Simulation summary

With GGA-PBE, we obtain for calcium fluoroberyllate (I41/amd) a D_calc of 2.77 g/cm3 and an atomization energy per atom of 5.33 eV atom⁻¹.
Calculations on germanium nitride (P63/mmc) with r²SCAN yield a volume per atom of 11.4 Å³/atom.
Calculations on Li3Ga3PbSn2 (P63mc) with a learned potential, which relaxed it where DFT didn't yield a MLIP equilibrium volume V0 of 21.19 Å³/atom, a MLIP formation energy of the MLIP-relaxed structure of -0.241 eV atom⁻¹ and an energy above hull (E_hull) from relaxation with only a machine learning interatomic potential of 35 meV atom⁻¹.
With GGA-PBE, we obtain for HoCo2Ge2 (I4/mmm) a G-modulus of 71 GPa and a modulus of elasticity in tension of 180 GPa.
With GGA-PBE, we obtain for Cu2Sc6S7 (R-3) an E_f of -1.49 eV atom⁻¹.
Calculations on RbCd2SnP3 (P42/mmc) with r²SCAN yield a volume per atom of 27.9 Å³/atom.
Calculations on ThVO4 (P4/nmm) with r2SCAN+U yield a largest atom-resolved magnetic moment of 0.70 μB, a volume magnetization μ0M of 0.00 T and an energy of the lowest non-ferromagnetic order relative to the ferromagnetic state of -13 meV per magnetic atom.
With HSE06+D3, we obtain for Nb4O5I8 (C2) a magnetic moment per atom of 0.00 μB/atom.
Calculations on calcium carbide (Immm) with HSE yield a theoretical lowest direct bandgap of 3.78 eV.
Calculations on Sr2CaSnSe4 (Cmmm) with r2SCAN+rVV10 yield an E_f of -1.85 eV atom⁻¹.
With r2SCAN+rVV10, we obtain for Th2(CN2)N2 (C2/m) an E_f of -1.40 eV atom⁻¹.
With GGA-PBEsol, we obtain for TlSe-type thallium indium ditelluride a D_calc of 7.57 g/cm3.
Calculations on Ca5Sb4 (Cmce) with HSE yield a theoretical bandgap of 0.29 eV.
With HSE, we obtain for LiCaI3 (R3c) a theoretical lowest direct bandgap of 5.24 eV.
With GGA-PBE, we obtain for LuAl2B6 (Immm) a magnetic moment per atom of 0.00 μB/atom.
With r2SCAN+rVV10, we obtain for Rb3Au3As2 (R-3m) an incompressibility of 26 GPa.